Gd2Pd6In (P-3m1) was studied in PBEsol+DMFT (remark: 4f levels left out), where its calculated E_gap equals 0.00 eV.